gaseous Si(NMe2)2 (name: bis(dimethylamido)silicon) was studied in PBE0-D3(BJ)//ωB97X-D3(BJ) (remark: not checked against measurements), where its ionisation energy (vertical) equals 7.54 eV and its adiabatic ionization energy equals 7.34 eV.
gaseous In(NH2)2 (name: diamidoindium) was studied in B2GP-PLYP-D3(BJ)//ωB97X-D3(BJ) (remark: not checked against measurements), where its ionisation energy (vertical) equals 7.62 eV, its adiabatic ionization energy equals 6.66 eV, its vertical electron affinity (VEA) equals 1.38 eV, its adiabatic electron affinity equals 1.82 eV and its anion VDE equals 2.09 eV.
gaseous Al(O)Me (name: methyloxoaluminium) was studied in ωB97M-V//ωB97X-D3(BJ) (remark: not checked against measurements), where its ionisation energy (vertical) equals 9.43 eV, its adiabatic ionization energy equals 9.16 eV, its vertical electron affinity (VEA) equals 0.21 eV, its adiabatic electron affinity equals 0.74 eV and its anion VDE equals 1.41 eV.
Within ωB97M-V//ωB97X-D3(BJ), gaseous Al(NMe2) (name: (dimethylamido)aluminium) is found to have an ionisation energy (vertical) of 8.29 eV.
gaseous Mg(tBu)Cl (name: (tert-butyl)chloromagnesium) was studied in CCSD(T)//ωB97X-D3(BJ) (remark: not checked against measurements), where its ionisation energy (vertical) equals 8.48 eV, its adiabatic ionization energy equals 7.75 eV, its vertical electron affinity (VEA) equals 0.10 eV, its adiabatic electron affinity equals 0.70 eV and its anion VDE equals 1.25 eV.
Within CCSD(T)//ωB97X-D3(BJ), gaseous GeCl(OH) (name: chloro(hydroxo)germanium) (remark: not checked against measurements) is found to have an ionisation energy (vertical) of 10.67 eV, an adiabatic ionization energy of 10.04 eV, a vertical electron affinity (VEA) of 0.51 eV, an adiabatic electron affinity of 0.76 eV and an anion VDE of 1.00 eV.
gaseous AlCl(OEt) (name: chloro(ethoxo)aluminium) was studied in CCSD(T)//ωB97X-D3(BJ) (remark: not checked against measurements), where its ionisation energy (vertical) equals 8.50 eV, its adiabatic ionization energy equals 7.22 eV, its vertical electron affinity (VEA) equals 1.49 eV, its adiabatic electron affinity equals 1.99 eV and its anion VDE equals 2.50 eV.
Within B2GP-PLYP-D3(BJ)//ωB97X-D3(BJ), gaseous HfCl3(OtBu) (name: (tert-butoxo)trichlorohafnium) (remark: not checked against measurements) is found to have an ionisation energy (vertical) of 10.95 eV, an adiabatic ionization energy of 9.97 eV, an adiabatic electron affinity of 0.51 eV and an anion VDE of 1.91 eV.
Within ωB97M-V//ωB97X-D3(BJ), gaseous IrCp(CO)(PF3) (name: carbonyl(cyclopentadienyl)(trifluorophosphine)iridium) (remark: not checked against measurements) is found to have an ionisation energy (vertical) of 7.79 eV, an adiabatic ionization energy of 7.36 eV, an adiabatic electron affinity of 0.33 eV and an anion VDE of 1.53 eV.
Within ωB97M-V//ωB97X-D3(BJ), gaseous SiCl3(OSiMe3) (name: trichloro(trimethylsiloxy)silane) (remark: not checked against measurements) is found to have an ionisation energy (vertical) of 10.63 eV, an adiabatic ionization energy of 9.60 eV, an adiabatic electron affinity of 0.33 eV and an anion VDE of 2.60 eV.
gaseous Fe(CO)3(N2) (name: tricarbonyl(dinitrogen)iron) was studied in r2SCAN-D4//ωB97X-D3(BJ) (remark: not checked against measurements), where its ionisation energy (vertical) equals 8.32 eV, its vertical electron affinity (VEA) equals 1.62 eV, its adiabatic electron affinity equals 2.30 eV and its anion VDE equals 2.54 eV.
Within r2SCAN-D4//ωB97X-D3(BJ), gaseous InMe(tBu) (name: (tert-butyl)(methyl)indium) (remark: not checked against measurements) is found to have an ionisation energy (vertical) of 6.54 eV, an adiabatic ionization energy of 5.72 eV, a vertical electron affinity (VEA) of 0.88 eV, an adiabatic electron affinity of 1.27 eV and an anion VDE of 1.44 eV.
Within CCSD(T)//ωB97X-D3(BJ), gaseous SrI (name: strontium monoiodide) (remark: not checked against measurements; the neutral has a lower form) is found to have an ionisation energy (vertical) of 5.58 eV, an adiabatic ionization energy of 5.63 eV and an adiabatic electron affinity of 1.37 eV.
Within B2GP-PLYP-D3(BJ)//ωB97X-D3(BJ), gaseous IrF2Cl2 (name: dichlorodifluoroiridium) (remark: not checked against measurements) is found to have an ionisation energy (vertical) of 11.55 eV, a vertical electron affinity (VEA) of 4.27 eV, an adiabatic electron affinity of 4.45 eV and an anion VDE of 4.64 eV.
Within B2GP-PLYP-D3(BJ)//ωB97X-D3(BJ), gaseous MoO2(NH2) (name: amidodioxomolybdenum) (remark: not checked against measurements) is found to have an ionisation energy (vertical) of 8.49 eV, an adiabatic ionization energy of 8.26 eV, a vertical electron affinity (VEA) of 1.31 eV, an adiabatic electron affinity of 1.53 eV and an anion VDE of 1.53 eV.
gaseous IrH2F2 (name: difluorodihydridoiridium) was studied in r2SCAN-D4//ωB97X-D3(BJ) (remark: not checked against measurements), where its ionisation energy (vertical) equals 9.86 eV, its ionization energy (adiabatic, cation rearranged) equals 9.74 eV, its vertical electron affinity (VEA) equals 1.61 eV, its adiabatic electron affinity equals 2.11 eV and its anion VDE equals 2.41 eV.